Relaxed structures from a DFT study of the reaction O-H* + Si(OMe)4 → O-Si(OMe)3* + MeOH (first ligand exchange) on α-cristobalite SiO2(101) with 4.9 single silanols per nm²

They can include metastable forms, forms that only their symmetry keeps from distorting, and reference structures, such as a clean host or a free molecule. Many lattices were held, and may come from another functional. Learned potentials proposed many of the starting structures, and made any amorphous part.

A slab (3 C, 24 H, 67 O and 33 Si atoms), relaxed in r2SCAN+rVV10 with the first 40 atoms held:
127
Lattice="12.8567 0 0 -2.0524 12.6918 0 0 0 27.5" pbc="T T F"
H 7.08 2.814 6
H 3.353 5.987 6
H -0.375 9.16 6
H 8.755 12.333 6
H 1.73 0.184 6.474
H 10.859 3.357 6.474
H 7.132 6.53 6.474
H 3.405 9.703 6.474
O 5.86 1.102 7.332
O 2.133 4.275 7.332
O 11.262 7.448 7.332
O 7.535 10.621 7.332
Si 6.589 2.542 7.355
Si 2.862 5.715 7.355
Si -0.866 8.888 7.355
Si 8.264 12.061 7.355
Si 2.254 0.295 7.843
O 9.267 0.518 7.773
Si 11.383 3.467 7.843
O 5.539 3.691 7.773
Si 7.656 6.64 7.843
O 1.812 6.864 7.773
Si 3.929 9.813 7.843
O 10.941 10.037 7.773
O 0 2.816 7.898
O 9.129 5.989 7.898
O 5.402 9.162 7.898
O 1.675 12.335 7.898
Si 5.232 0.017 8.345
O 2.383 1.84 8.29
Si 1.505 3.19 8.345
O 11.512 5.013 8.29
Si 10.634 6.363 8.345
O 7.785 8.186 8.29
Si 6.907 9.536 8.345
O 4.058 11.358 8.29
O 7.806 2.577 8.414
O 4.078 5.75 8.414
O 0.351 8.923 8.414
O 9.481 12.096 8.414
Si 10.772 11.238 8.846
Si 9.11 1.721 8.851
O 10.409 2.68 8.863
Si 5.378 4.891 8.853
O 6.68 5.847 8.865
Si 1.651 8.065 8.854
O 2.953 9.022 8.868
O -0.772 12.183 8.87
O 5.252 0.624 9.847
O 1.535 3.842 9.816
O 10.684 7.015 9.818
O 6.915 10.173 9.829
O 5.189 4.298 10.345
O 10.49 10.662 10.328
O 8.96 1.149 10.353
O 1.462 7.492 10.356
O 0.173 2.107 11.236
O 9.226 5.326 11.189
Si 4.628 0.376 11.317
Si 0.898 3.556 11.263
Si 10.012 6.741 11.251
O 5.49 8.517 11.276
Si 6.28 9.933 11.292
O 1.769 11.658 11.291
O -0.161 4.725 11.615
O 8.985 7.934 11.597
O 3.617 1.586 11.677
O 5.284 11.142 11.666
Si 11.045 10.814 11.836
Si 9.454 1.373 11.882
Si 5.692 4.511 11.872
Si 1.941 7.667 11.893
O -0.346 10.142 11.898
O 10.926 0.759 12.141
O 7.171 3.903 12.096
O 3.419 7.07 12.126
O 5.807 6.079 12.229
O 9.576 2.943 12.252
Si 8.711 4.3 12.34
O 2.026 9.226 12.326
Si 1.146 10.579 12.318
O -1.637 12.362 12.264
O 5.783 0.361 12.447
Si 12.486 1.081 12.377
O 2.075 3.62 12.366
O 11.167 6.739 12.385
Si 4.966 7.45 12.383
O 7.468 9.932 12.39
Si -0.378 5.864 12.747
O 8.393 0.624 12.829
Si 3.376 2.75 12.784
O 4.665 3.73 12.849
O 0.901 6.853 12.834
Si 8.766 9.046 12.755
O 10.052 10.029 12.847
Si 5.107 12.272 12.826
O -0.102 1.757 13.838
O 8.916 5.021 13.793
O 1.116 11.235 13.793
O 5.145 8.066 13.874
H 0.832 1.797 14.108
H 9.816 4.973 14.148
O 2.962 2.131 14.221
O -0.729 5.16 14.176
H 8.674 7.376 14.238
H 6.049 8.259 14.159
O 8.437 8.31 14.169
H -0.372 4.277 14.327
O 5.075 11.659 14.312
H 3.502 1.413 14.624
H 4.4 11.026 14.61
H 2.326 8.396 15.042
H -1.279 10.986 15.327
Si 1.69 11.311 15.296
O 4.282 0.154 15.441
O 2.954 10.324 15.554
C 2.795 8.929 15.874
H 3.788 8.516 16.036
C -0.811 11.407 16.222
H -0.843 12.501 16.161
H 6.097 0.206 16.443
O 0.533 10.938 16.36
C 5.084 0.598 16.547
H 5.107 1.687 16.517
H 2.183 8.824 16.772
H -1.367 11.085 17.102
H 4.647 0.271 17.495

A slab (3 C, 24 H, 67 O and 33 Si atoms), relaxed in r2SCAN+rVV10 with the first 40 atoms held:
127
Lattice="12.8567 0 0 -2.0524 12.6918 0 0 0 27.5" pbc="T T F"
H 7.08 2.814 6
H 3.353 5.987 6
H -0.375 9.16 6
H 8.755 12.333 6
H 1.73 0.184 6.474
H 10.859 3.357 6.474
H 7.132 6.53 6.474
H 3.405 9.703 6.474
O 5.86 1.102 7.332
O 2.133 4.275 7.332
O 11.262 7.448 7.332
O 7.535 10.621 7.332
Si 6.589 2.542 7.355
Si 2.862 5.715 7.355
Si -0.866 8.888 7.355
Si 8.264 12.061 7.355
Si 2.254 0.295 7.843
O 9.267 0.518 7.773
Si 11.383 3.467 7.843
O 5.539 3.691 7.773
Si 7.656 6.64 7.843
O 1.812 6.864 7.773
Si 3.929 9.813 7.843
O 10.941 10.037 7.773
O 0 2.816 7.898
O 9.129 5.989 7.898
O 5.402 9.162 7.898
O 1.675 12.335 7.898
Si 5.232 0.017 8.345
O 2.383 1.84 8.29
Si 1.505 3.19 8.345
O 11.512 5.013 8.29
Si 10.634 6.363 8.345
O 7.785 8.186 8.29
Si 6.907 9.536 8.345
O 4.058 11.358 8.29
O 7.806 2.577 8.414
O 4.078 5.75 8.414
O 0.351 8.923 8.414
O 9.481 12.096 8.414
Si 10.772 11.238 8.847
Si 9.11 1.721 8.852
O 10.409 2.68 8.863
Si 5.378 4.891 8.853
O 6.68 5.847 8.865
Si 1.651 8.065 8.853
O 2.954 9.021 8.868
O -0.772 12.184 8.87
O 5.252 0.629 9.845
O 1.533 3.842 9.816
O 10.685 7.013 9.818
O 6.914 10.17 9.83
O 5.188 4.298 10.345
O 10.491 10.663 10.329
O 8.958 1.15 10.354
O 1.461 7.493 10.355
O 0.169 2.108 11.236
O 9.226 5.324 11.188
Si 4.625 0.376 11.312
Si 0.896 3.557 11.262
Si 10.01 6.739 11.25
O 5.486 8.515 11.277
Si 6.279 9.93 11.293
O 1.767 11.657 11.271
O -0.161 4.728 11.614
O 8.983 7.932 11.593
O 3.612 1.584 11.676
O 5.283 11.14 11.667
Si 11.043 10.814 11.838
Si 9.45 1.372 11.884
Si 5.688 4.51 11.873
Si 1.938 7.67 11.893
O -0.346 10.146 11.902
O 10.922 0.76 12.142
O 7.168 3.904 12.095
O 3.415 7.072 12.128
O 5.802 6.079 12.232
O 9.571 2.942 12.258
Si 8.708 4.301 12.34
O 2.024 9.231 12.322
Si 1.148 10.586 12.309
O -1.642 12.363 12.268
O 5.778 0.357 12.444
Si 12.482 1.083 12.378
O 2.073 3.621 12.363
O 11.164 6.739 12.385
Si 4.962 7.45 12.385
O 7.466 9.926 12.392
Si -0.38 5.865 12.747
O 8.389 0.62 12.829
Si 3.372 2.748 12.783
O 4.663 3.725 12.848
O 0.897 6.858 12.834
Si 8.764 9.041 12.754
O 10.049 10.027 12.846
Si 5.101 12.269 12.826
O -0.106 1.759 13.839
O 8.912 5.028 13.791
O 1.133 11.261 13.775
O 5.141 8.067 13.876
H 0.827 1.808 14.109
H 9.811 4.976 14.149
O 2.953 2.133 14.22
O -0.73 5.16 14.175
H 8.666 7.36 14.223
H 6.044 8.261 14.162
O 8.444 8.299 14.168
H -0.376 4.274 14.324
O 5.064 11.658 14.313
H 3.49 1.421 14.638
H 4.38 11.036 14.615
H 2.247 8.441 15.031
H -1.069 11.894 15.232
Si 1.656 11.325 15.297
O 4.254 0.164 15.466
O 2.919 10.344 15.584
H -1.419 10.248 15.8
C 2.745 8.941 15.866
H 3.734 8.508 15.992
C -0.924 11.187 16.056
O 0.463 10.939 16.312
H 6.079 0.178 16.45
H 5.126 1.683 16.525
C 5.076 0.594 16.562
H 2.151 8.819 16.774
H -1.373 11.598 16.961
H 4.643 0.284 17.517

A slab (3 C, 24 H, 67 O and 33 Si atoms), relaxed in r2SCAN+rVV10 with the first 40 atoms held:
127
Lattice="12.8567 0 0 -2.0524 12.6918 0 0 0 27.5" pbc="T T F"
H 7.08 2.814 6
H 3.353 5.987 6
H -0.375 9.16 6
H 8.755 12.333 6
H 1.73 0.184 6.474
H 10.859 3.357 6.474
H 7.132 6.53 6.474
H 3.405 9.703 6.474
O 5.86 1.102 7.332
O 2.133 4.275 7.332
O 11.262 7.448 7.332
O 7.535 10.621 7.332
Si 6.589 2.542 7.355
Si 2.862 5.715 7.355
Si -0.866 8.888 7.355
Si 8.264 12.061 7.355
Si 2.254 0.295 7.843
O 9.267 0.518 7.773
Si 11.383 3.467 7.843
O 5.539 3.691 7.773
Si 7.656 6.64 7.843
O 1.812 6.864 7.773
Si 3.929 9.813 7.843
O 10.941 10.037 7.773
O 0 2.816 7.898
O 9.129 5.989 7.898
O 5.402 9.162 7.898
O 1.675 12.335 7.898
Si 5.232 0.017 8.345
O 2.383 1.84 8.29
Si 1.505 3.19 8.345
O 11.512 5.013 8.29
Si 10.634 6.363 8.345
O 7.785 8.186 8.29
Si 6.907 9.536 8.345
O 4.058 11.358 8.29
O 7.806 2.577 8.414
O 4.078 5.75 8.414
O 0.351 8.923 8.414
O 9.481 12.096 8.414
Si 9.109 1.721 8.847
Si 5.379 4.891 8.85
Si 10.774 11.236 8.848
O 10.408 2.679 8.865
O 6.679 5.85 8.865
Si 1.651 8.067 8.859
O 2.956 9.02 8.866
O -0.773 12.186 8.869
O 5.239 0.644 9.831
O 1.549 3.827 9.827
O 10.673 7.012 9.82
O 6.908 10.174 9.83
O 8.944 1.142 10.347
O 5.207 4.284 10.338
O 10.5 10.655 10.328
O 1.471 7.513 10.37
O 0.148 2.121 11.239
O 9.213 5.34 11.212
Si 4.609 0.396 11.295
Si 0.904 3.553 11.276
Si 10.008 6.751 11.26
O 5.499 8.529 11.306
Si 6.289 9.941 11.3
O 1.814 11.653 11.312
O 3.587 1.596 11.65
O -0.138 4.743 11.613
O 8.987 7.946 11.614
O 5.289 11.152 11.679
Si 11.079 10.816 11.83
Si 9.467 1.373 11.862
Si 5.701 4.504 11.864
Si 1.949 7.691 11.911
O -0.31 10.162 11.881
O 10.926 0.739 12.11
O 7.176 3.892 12.122
O 3.426 7.076 12.133
O 9.59 2.941 12.228
O 5.817 6.075 12.208
O -1.622 12.372 12.236
O 5.812 0.47 12.378
Si 12.483 1.071 12.365
O 2.056 3.584 12.411
Si 8.72 4.294 12.351
O 11.169 6.743 12.387
Si 4.974 7.44 12.393
O 2.047 9.241 12.362
O 7.484 9.967 12.39
Si 1.166 10.603 12.377
Si -0.368 5.877 12.747
O 8.412 0.631 12.835
Si 3.384 2.735 12.789
O 4.665 3.729 12.832
O 0.906 6.867 12.842
Si 8.78 9.077 12.756
O 10.077 10.039 12.841
Si 5.088 12.328 12.766
O -0.144 1.732 13.839
O 8.938 4.969 13.822
O 1.061 11.292 13.823
O 5.177 8.018 13.898
H 9.852 4.947 14.146
H 0.75 1.644 14.199
O 3.075 2.091 14.242
O -0.734 5.165 14.169
H 6.091 8.168 14.177
O 8.416 8.368 14.179
O 4.877 11.71 14.244
H -0.335 4.304 14.342
H 8.756 7.477 14.324
H 6.673 2.17 14.525
H 3.726 1.486 14.64
H 1.694 11.153 14.558
H 3.667 9.196 15.315
O 5.366 0.84 15.478
C 6.148 2.048 15.478
H 5.463 2.885 15.61
Si 4.06 12.084 15.597
O 2.823 11.048 15.82
H 9.001 0.006 16.141
H 2.084 9.164 16.135
C 3.058 9.652 16.098
H 6.757 10.933 16.196
H 6.868 2.035 16.301
C 6.511 11.869 16.705
O 5.096 12.025 16.834
H 3.553 9.549 17.067
H 6.933 11.855 17.71

A slab (3 C, 24 H, 67 O and 33 Si atoms), relaxed in r2SCAN+rVV10 with the first 40 atoms held:
127
Lattice="12.8567 0 0 -2.0524 12.6918 0 0 0 27.5" pbc="T T F"
H 7.08 2.814 6
H 3.353 5.987 6
H -0.375 9.16 6
H 8.755 12.333 6
H 1.73 0.184 6.474
H 10.859 3.357 6.474
H 7.132 6.53 6.474
H 3.405 9.703 6.474
O 5.86 1.102 7.332
O 2.133 4.275 7.332
O 11.262 7.448 7.332
O 7.535 10.621 7.332
Si 6.589 2.542 7.355
Si 2.862 5.715 7.355
Si -0.866 8.888 7.355
Si 8.264 12.061 7.355
Si 2.254 0.294 7.843
O 9.266 0.518 7.774
Si 11.383 3.467 7.843
O 5.539 3.691 7.774
Si 7.656 6.64 7.843
O 1.812 6.864 7.774
Si 3.929 9.813 7.843
O 10.942 10.037 7.774
O 0 2.816 7.898
O 9.129 5.989 7.898
O 5.402 9.162 7.898
O 1.675 12.335 7.898
Si 5.232 0.017 8.345
O 2.383 1.84 8.29
Si 1.505 3.19 8.345
O 11.512 5.013 8.29
Si 10.634 6.363 8.345
O 7.785 8.186 8.29
Si 6.907 9.536 8.345
O 4.058 11.358 8.29
O 7.806 2.577 8.414
O 4.078 5.75 8.414
O 0.351 8.923 8.414
O 9.48 12.096 8.414
Si 10.772 11.238 8.846
Si 9.11 1.72 8.852
O 10.409 2.68 8.864
Si 5.378 4.891 8.854
O 6.68 5.848 8.866
Si 1.651 8.066 8.854
O 2.954 9.022 8.868
O -0.772 12.184 8.87
O 5.253 0.626 9.846
O 1.534 3.84 9.817
O 10.683 7.014 9.818
O 6.914 10.174 9.829
O 5.19 4.297 10.345
O 10.489 10.66 10.326
O 8.96 1.148 10.354
O 1.463 7.493 10.356
O 0.166 2.11 11.24
O 9.226 5.326 11.194
Si 4.626 0.376 11.314
Si 0.898 3.557 11.265
Si 10.011 6.741 11.253
O 5.494 8.514 11.276
Si 6.28 9.933 11.292
O 1.767 11.657 11.279
O -0.157 4.73 11.618
O 8.986 7.934 11.599
O 3.614 1.584 11.676
O 5.281 11.139 11.67
Si 11.046 10.814 11.833
Si 9.452 1.37 11.883
Si 5.691 4.508 11.873
Si 1.943 7.67 11.892
O -0.346 10.141 11.896
O 10.924 0.756 12.144
O 7.17 3.9 12.097
O 3.421 7.072 12.127
O 5.807 6.076 12.231
O 9.575 2.94 12.253
Si 8.711 4.298 12.343
O 2.028 9.229 12.324
Si 1.146 10.581 12.311
O -1.636 12.363 12.257
O 5.777 0.358 12.447
Si 12.484 1.079 12.379
O 2.074 3.617 12.368
O 11.168 6.742 12.386
Si 4.969 7.448 12.383
O 7.469 9.934 12.389
Si -0.376 5.869 12.749
O 8.389 0.622 12.828
Si 3.376 2.746 12.785
O 4.665 3.726 12.848
O 0.903 6.858 12.835
Si 8.766 9.049 12.755
O 10.053 10.032 12.846
Si 5.102 12.27 12.828
O -0.103 1.747 13.843
O 8.915 5.016 13.798
O 1.12 11.246 13.782
O 5.15 8.065 13.874
H 0.831 1.787 14.111
O 2.962 2.127 14.223
H 9.815 4.965 14.153
O -0.728 5.169 14.179
H 8.68 7.383 14.243
H 6.055 8.26 14.158
O 8.438 8.316 14.171
H -0.351 4.297 14.345
O 5.065 11.662 14.315
H 3.493 1.41 14.635
H 4.384 11.037 14.617
H 2.383 8.38 15.032
H -1.274 10.838 15.227
Si 1.663 11.289 15.297
O 4.225 0.138 15.492
O 2.945 10.325 15.554
C 2.817 8.927 15.874
H 3.816 8.542 16.061
C -0.872 11.232 16.165
H -0.986 12.321 16.176
O 0.499 10.857 16.329
H 6.061 0.232 16.45
C 5.029 0.55 16.609
H 4.982 1.638 16.662
H 2.186 8.806 16.757
H -1.433 10.808 16.998
H 4.645 0.126 17.541

A slab (3 C, 24 H, 67 O and 33 Si atoms), relaxed in r2SCAN+rVV10 with the first 40 atoms held:
127
Lattice="12.8567 0 0 -2.0524 12.6918 0 0 0 27.5" pbc="T T F"
H 7.08 2.814 6
H 3.353 5.987 6
H -0.375 9.16 6
H 8.755 12.333 6
H 1.73 0.184 6.474
H 10.859 3.357 6.474
H 7.132 6.53 6.474
H 3.405 9.703 6.474
O 5.86 1.102 7.332
O 2.133 4.275 7.332
O 11.262 7.448 7.332
O 7.535 10.621 7.332
Si 6.589 2.542 7.355
Si 2.862 5.715 7.355
Si -0.866 8.888 7.355
Si 8.264 12.061 7.355
Si 2.254 0.294 7.843
O 9.266 0.518 7.774
Si 11.383 3.467 7.843
O 5.539 3.691 7.774
Si 7.656 6.64 7.843
O 1.812 6.864 7.774
Si 3.929 9.813 7.843
O 10.942 10.037 7.774
O 0 2.816 7.898
O 9.129 5.989 7.898
O 5.402 9.162 7.898
O 1.675 12.335 7.898
Si 5.232 0.017 8.345
O 2.383 1.84 8.29
Si 1.505 3.19 8.345
O 11.512 5.013 8.29
Si 10.634 6.363 8.345
O 7.785 8.186 8.29
Si 6.907 9.536 8.345
O 4.058 11.358 8.29
O 7.806 2.577 8.414
O 4.078 5.75 8.414
O 0.351 8.923 8.414
O 9.48 12.096 8.414
Si 5.379 4.891 8.848
Si 10.774 11.237 8.849
Si 9.108 1.721 8.851
O 10.409 2.677 8.866
O 6.679 5.851 8.866
Si 1.651 8.067 8.858
O 2.955 9.02 8.866
O -0.774 12.187 8.869
O 5.248 0.641 9.83
O 1.545 3.817 9.833
O 10.679 7.016 9.817
O 6.9 10.179 9.83
O 5.201 4.286 10.334
O 10.511 10.655 10.332
O 8.938 1.152 10.355
O 1.467 7.508 10.366
O 0.124 2.125 11.248
O 9.218 5.335 11.192
Si 4.591 0.404 11.282
Si 0.893 3.551 11.281
Si 10.005 6.749 11.251
O 5.469 8.545 11.294
Si 6.271 9.951 11.298
O 1.769 11.673 11.29
O 3.581 1.622 11.606
O -0.14 4.749 11.614
O 8.977 7.943 11.595
O 5.279 11.167 11.685
Si 11.064 10.818 11.843
Si 9.441 1.38 11.879
Si 5.694 4.517 11.859
Si 1.941 7.694 11.906
O -0.322 10.171 11.933
O 10.899 0.743 12.134
O 7.169 3.909 12.111
O 3.414 7.076 12.14
O 9.573 2.947 12.248
O 5.812 6.09 12.189
Si 8.711 4.308 12.344
O 2.045 9.248 12.341
O -1.647 12.375 12.25
O 5.772 0.466 12.386
Si 12.458 1.075 12.376
O 2.038 3.574 12.426
O 11.16 6.747 12.384
Si 4.963 7.45 12.383
O 7.465 9.954 12.391
Si 1.171 10.613 12.372
Si -0.376 5.884 12.746
Si 8.763 9.062 12.747
O 8.379 0.639 12.846
Si 3.386 2.74 12.767
O 4.649 3.751 12.823
O 0.894 6.88 12.842
O 10.053 10.034 12.839
Si 5.054 12.338 12.777
O -0.159 1.736 13.85
O 8.934 5.021 13.799
O 1.168 11.316 13.821
O 5.172 8.024 13.888
H 9.844 4.987 14.129
H 0.743 1.65 14.191
O 3.118 2.041 14.207
O -0.733 5.17 14.169
H 6.084 8.189 14.167
O 8.413 8.329 14.161
O 4.828 11.7 14.243
H -0.361 4.292 14.319
H 8.697 7.41 14.253
H 3.779 1.392 14.502
H 1.706 10.986 14.568
H 3.465 8.834 15.285
O 5.301 0.629 15.592
Si 4.025 11.882 15.631
O 2.868 10.753 15.837
H 6.826 12.257 15.9
C 3.125 9.375 16.168
H 2.19 8.951 16.535
H 4.502 2.224 16.6
C 4.793 1.195 16.811
H 3.886 9.315 16.949
O 5.049 11.744 16.875
C 6.353 12.324 16.884
H 3.917 0.634 17.153
H 8.353 0.683 17.184
H 5.557 1.182 17.592
H 6.958 11.777 17.608
